Simulation summary

1. AgH4WNTe4 (I-4, No. 82): rev-vdW-DF2 hole eff. mass (directional harmonic avg.) 0.616 m_0, median energy of optical excitations 1.960 eV
2. CsO2Cl (Cmcm, No. 63), +1.5% (100) biaxial strain: GLLB-SC (remark: doubtful: the differences between the cells may be largely numerical noise or rounding) hole eff. mass (directional harmonic avg.) 3.388 m_0
3. BaTiO3 (barium titanate) (Amm2, No. 38), shear strain of +1.5% between the [010] and [100] directions: hybrid DFT (HSE06) (remark: doubtful) hole eff. mass (directional harmonic avg.) 1.377 m_0
4. C4O6 (P21/c, No. 14): LMBJ (remark: doubtful) hole eff. mass (directional harmonic avg.) 7.135 m_0
5. BTe (Fmm2, No. 42), shear strain of +1.12% between the [010] and [100] directions: DFT-LDA (remark: doubtful) hole eff. mass (directional harmonic avg.) 0.286 m_0
6. AlKSeS (P1, No. 1): TM (remark: doubtful) hole eff. mass (directional harmonic avg.) 1.810 m_0
7. CsY2H7 (Cmmm): DFT (PBEsol) hole eff. mass (directional harmonic avg.) 0.601 m_0
8. YbBO3 (R-3c): DFT (PBEsol) (remark: 4f levels left out) hole eff. mass (directional harmonic avg.) 1.411 m_0, median energy of optical excitations 10.79 eV
9. Bi2ScO4Cl (P4/mmm, No. 123): DFT (PBEsol) hole eff. mass (directional harmonic avg.) 0.843 m_0, Hill-averaged shear modulus G_H 43.21 GPa, Young's modulus E in the Hill approximation 110.4 GPa, elastic stiffness c11 185.1 GPa, elastic stiffness c12 110.4 GPa
10. C12H4P2Se2 (P-1, No. 2): r2SCAN+D3(BJ) (remark: doubtful) hole eff. mass (directional harmonic avg.) 1.951 m_0
11. In2F3 (C2/m, No. 12): vdW-DF (remark: doubtful) hole eff. mass (directional harmonic avg.) 0.919 m_0
12. AgLiF2 (Pmma, No. 51): DFT (PBEsol) (remark: doubtful: the gap is so narrow that the bands may be inverted) hole eff. mass (directional harmonic avg.) 1.684 m_0
13. Al6Si5 (R-3c, No. 167), at 5 GPa: vdW-DF3-opt2 hole eff. mass (directional harmonic avg.) 0.357 m_0
14. LiSc2BiO6 (R3), -1.5% biaxial strain in the (0001) plane: hybrid DFT (HSE06) (remark: doubtful) hole eff. mass (directional harmonic avg.) 1.810 m_0
15. chalcopyrite copper aluminum diselenide: DFT-LDA hole eff. mass (directional harmonic avg.) 0.348 m_0
16. HgCd5S5Se (Cm, No. 8): DFT (r2SCAN) hole eff. mass (directional harmonic avg.) 0.340 m_0